Computed values

According to hybrid DFT (HSE06), a (010) slab of In2Ga2P3As (Cm, monoclinic) (t_film = 6.0 Å) has a mean distance to the closest neighbouring atom of 2.400 angstrom, an extent of the slab's atomic coordinates along the surface normal of 4.530 angstrom and a shortest nearest-neighbor distance of 2.304 angstrom.
At the DFT (r2SCAN) level, the (010) surface of ScAlGe (Cmcm) (9.8 Å film) shows a mean distance to the closest neighbouring atom of 2.724 angstrom, an extent of the slab's atomic coordinates along the surface normal of 8.130 angstrom and a shortest nearest-neighbor distance of 2.685 angstrom.
According to DFT (r2SCAN), a (001) slab of Pd4Te (P-421c, tetragonal) (t_film = 5.7 Å) has a mean distance to the closest neighbouring atom of 2.619 angstrom, an extent of the slab's atomic coordinates along the surface normal of 4.148 angstrom and a shortest nearest-neighbor distance of 2.592 angstrom.
According to DFT (r2SCAN), a (101) slab of Sc2HfIn3 (P4/mmm, tetragonal) (t_film = 6.1 Å) has a mean distance to the closest neighbouring atom of 2.998 angstrom, an extent of the slab's atomic coordinates along the surface normal of 5.188 angstrom and a shortest nearest-neighbor distance of 2.961 angstrom.
At the r²SCAN+D3(BJ) level, a sheet of Sc2PTe2 (R-3m, rhombohedral) (thickness of 3 layers) shows a mean distance to the closest neighbouring atom of 2.754 angstrom, a distance between the outermost atomic planes of 27.00 angstrom and a mean interlayer spacing ⟨d⟩ of 10.08 angstrom.
According to DFT (r2SCAN), the (001) surface of Pt3Ge2Si2 (C2/m) (5.0 Å film) has a mean distance to the closest neighbouring atom of 2.448 angstrom, an extent of the slab's atomic coordinates along the surface normal of 3.208 angstrom and a shortest nearest-neighbor distance of 2.384 angstrom.
At the DFT (r2SCAN) level, a (11-20) slab of Pt2PdNi4 (R3m, rhombohedral) (t_film = 4.0 Å) shows a mean distance to the closest neighbouring atom of 2.450 angstrom, an extent of the slab's atomic coordinates along the surface normal of 2.699 angstrom and a shortest nearest-neighbor distance of 2.244 angstrom.
According to DFT (r2SCAN), a (110) slab of ZrPd4Zn5 (P4/mmm, tetragonal) (t_film = 4.3 Å) has a mean distance to the closest neighbouring atom of 2.598 angstrom, an extent of the slab's atomic coordinates along the surface normal of 2.439 angstrom and a shortest nearest-neighbor distance of 2.532 angstrom.
According to DFT (r2SCAN), a (110) slab of WIr2Al (P4/mmm, tetragonal) (t_film = 10.0 Å) has a mean distance to the closest neighbouring atom of 2.572 angstrom, an extent of the slab's atomic coordinates along the surface normal of 8.577 angstrom and a shortest nearest-neighbor distance of 2.473 angstrom.
According to DFT (r2SCAN), a (100) slab of Fe2Ir (C2/m, monoclinic) (t_film = 12.5 Å) has a mean distance to the closest neighbouring atom of 2.498 angstrom, an extent of the slab's atomic coordinates along the surface normal of 11.66 angstrom and a shortest nearest-neighbor distance of 2.413 angstrom.
At the DFT (r2SCAN) level, the (11-20) surface of La6Ag2Zn (P-3m1) (10.9 Å film) shows a mean distance to the closest neighbouring atom of 3.126 angstrom, an extent of the slab's atomic coordinates along the surface normal of 8.929 angstrom and a shortest nearest-neighbor distance of 3.074 angstrom.
At the DFT (r2SCAN) level, the (010) surface of ThTlTe2Br (P21/m) (6.7 Å film) shows a mean distance to the closest neighbouring atom of 2.971 angstrom, an extent of the slab's atomic coordinates along the surface normal of 8.752 angstrom and a shortest nearest-neighbor distance of 2.746 angstrom.
At the DFT-PBEsol level, a (001) slab of La8PdSn2 (C2/m, monoclinic) (t_film = 12.9 Å) shows a mean distance to the closest neighbouring atom of 3.086 angstrom, an extent of the slab's atomic coordinates along the surface normal of 11.85 angstrom and a shortest nearest-neighbor distance of 2.792 angstrom.
According to DFT (r2SCAN), a (11-20) slab of Ti2PtAgAl2 (P-6m2, hexagonal) (t_film = 4.4 Å) has a mean distance to the closest neighbouring atom of 2.685 angstrom, an extent of the slab's atomic coordinates along the surface normal of 2.856 angstrom and a shortest nearest-neighbor distance of 2.629 angstrom.
At the DFT (r2SCAN) level, the (100) surface of Y2Cu2Ga (Cmmm) (8.1 Å film) shows a mean distance to the closest neighbouring atom of 2.628 angstrom, an extent of the slab's atomic coordinates along the surface normal of 5.995 angstrom and a shortest nearest-neighbor distance of 2.452 angstrom.
At the DFT (r2SCAN) level, a (100) slab of LaPdGe2Si (I4mm, tetragonal) (t_film = 11.1 Å) shows a mean distance to the closest neighbouring atom of 2.602 angstrom, an extent of the slab's atomic coordinates along the surface normal of 9.266 angstrom and a shortest nearest-neighbor distance of 2.381 angstrom.
According to DFT (r2SCAN), a (001) slab of TlNiO3 (Pnma, orthorhombic) (t_film = 10.4 Å) has a mean distance to the closest neighbouring atom of 1.965 angstrom, an extent of the slab's atomic coordinates along the surface normal of 9.658 angstrom and a shortest nearest-neighbor distance of 1.850 angstrom.
According to DFT (r2SCAN), a (11-20) slab of MgSn2As2 (R-3m, rhombohedral) (t_film = 8.1 Å) has a mean distance to the closest neighbouring atom of 2.671 angstrom, an extent of the slab's atomic coordinates along the surface normal of 6.266 angstrom and a shortest nearest-neighbor distance of 2.640 angstrom.
At the DFT (r2SCAN) level, the (101) surface of NaPoSe2 (I41/amd) (10.7 Å film) shows a mean distance to the closest neighbouring atom of 2.834 angstrom, an extent of the slab's atomic coordinates along the surface normal of 9.022 angstrom and a shortest nearest-neighbor distance of 2.709 angstrom.
According to DFT (r2SCAN), a (10-10) slab of LaCu3Ge2 (P63/mmc, hexagonal) (t_film = 3.5 Å) has a mean distance to the closest neighbouring atom of 2.497 angstrom, an extent of the slab's atomic coordinates along the surface normal of 3.334 angstrom and a shortest nearest-neighbor distance of 2.384 angstrom.
At the DFT-PBEsol level, a (100) slab of BaPtZn3 (I4mm, tetragonal) (t_film = 4.4 Å) shows a mean distance to the closest neighbouring atom of 2.619 angstrom, an extent of the slab's atomic coordinates along the surface normal of 3.532 angstrom and a shortest nearest-neighbor distance of 2.457 angstrom.
At the DFT-PBEsol level, a (11-20) slab of SrIrCoO6 (P312, trigonal) (t_film = 5.1 Å) shows a mean distance to the closest neighbouring atom of 1.877 angstrom, an extent of the slab's atomic coordinates along the surface normal of 6.663 angstrom and a shortest nearest-neighbor distance of 1.715 angstrom.
At the DFT-PBEsol level, a (110) slab of Pd2Au3Sn2 (C2/m, monoclinic) (t_film = 9.8 Å) shows a mean distance to the closest neighbouring atom of 2.673 angstrom, an extent of the slab's atomic coordinates along the surface normal of 8.624 angstrom and a shortest nearest-neighbor distance of 2.526 angstrom.
At the DFT (r2SCAN) level, a (11-20) slab of BaRhCu2 (R3m, rhombohedral) (t_film = 8.6 Å) shows a mean distance to the closest neighbouring atom of 2.547 angstrom, an extent of the slab's atomic coordinates along the surface normal of 7.252 angstrom and a shortest nearest-neighbor distance of 2.434 angstrom.
At the hybrid DFT (HSE06) level, a (11-20) slab of Al4AsSb3 (P3m1, trigonal) (t_film = 6.4 Å) shows a mean distance to the closest neighbouring atom of 2.566 angstrom, an extent of the slab's atomic coordinates along the surface normal of 4.851 angstrom and a shortest nearest-neighbor distance of 2.407 angstrom.
According to DFT (r2SCAN), a (010) slab of Cu2SnTe3 (Imm2, orthorhombic) (t_film = 12.9 Å) has a mean distance to the closest neighbouring atom of 2.574 angstrom, an extent of the slab's atomic coordinates along the surface normal of 11.33 angstrom and a shortest nearest-neighbor distance of 2.517 angstrom.
According to DFT-PBEsol, a (001) film of ScAlN2 (parent-cubic {100} orientation, thickness of about 8 Å, with replacement of the outermost scandium by gallium) has a mean distance to the closest neighbouring atom of 1.970 angstrom, a distance between the outermost atomic planes of 5.952 angstrom and a shortest interatomic distance between a substituted site and the remainder of the film of 1.996 angstrom.
At the hybrid DFT (HSE06) level, a (001) slab of IrBiSe (P213, cubic) (t_film = 12.6 Å) shows a mean distance to the closest neighbouring atom of 2.527 angstrom, an extent of the slab's atomic coordinates along the surface normal of 11.19 angstrom and a shortest nearest-neighbor distance of 2.363 angstrom.
At the DFT (r2SCAN) level, a (110) slab of La5P4S (I4/mmm, tetragonal) (t_film = 11.9 Å) shows a mean distance to the closest neighbouring atom of 2.935 angstrom, an extent of the slab's atomic coordinates along the surface normal of 9.053 angstrom and a shortest nearest-neighbor distance of 2.866 angstrom.
At the DFT-PBEsol level, a (10-10) film of Mo2GaC (thickness ~8 Å, Sn replacing the outermost Ga atoms) shows a mean distance to the closest neighbouring atom of 2.233 angstrom, a distance between the outermost atomic planes of 7.297 angstrom and a shortest interatomic distance between a substituted site and the remainder of the film of 2.888 angstrom.
At the DFT (r2SCAN) level, the (010) surface of CoPt5 (Cmmm) (5.8 Å film) shows a mean distance to the closest neighbouring atom of 2.674 angstrom, an extent of the slab's atomic coordinates along the surface normal of 3.689 angstrom and a shortest nearest-neighbor distance of 2.672 angstrom.
According to hybrid DFT (HSE06), a (010) slab of K5AuCl4 (C2/m, monoclinic) (t_film = 8.9 Å) has a mean distance to the closest neighbouring atom of 3.087 angstrom, an extent of the slab's atomic coordinates along the surface normal of 7.374 angstrom and a shortest nearest-neighbor distance of 3.033 angstrom.